Task: estimate the HSE06+D3(BJ) result for NbTeI₃ [P2/c, #13].
Answer: calculated band gap 1.24 eV